First-principles data

CsPbBr3(100) (space group I4/mcm) (15.9 Å thick) was studied in LDA, where its theoretical smallest valence-to-conduction band gap at the same k-point equals 1.942 eV. Within HSE06, InAl2P3(010) (space group Imm2) (11.9 Å thick) is found to have a theoretical energy band gap of 1.76 eV. A neutral Ti vacancy (next to 2 Ge and 8 Si) in Ti2GeSi3 (space group C2) (36-atom supercell) was studied in r2SCAN, where its N(E) within ~0.4 eV of EF equals 0.373 states/eV per atom. Within PBEsol, Tl2Ga2SeTe3 (space group Fmm2) is found to have a unit-cell edge length a of 6.660 Å, a unit cell dimension b of 11.61 Å and a c of 11.76 Å.